Calculated properties

[r2SCAN+rVV10] cubic platinum(110)/trigonal magnesium antimonide (10-11) interface: shortest distance across = 2.51 Å, interface dipole = 2.03 eV
[r2SCAN+rVV10 with HSE06 band edges] cubic rubidium fluoride (100)/cubic cesium fluoride (100) heterostructure, fit 2: valence offset (film less substrate) = 0.0404 eV, conduction offset (film less substrate) = 0.437 eV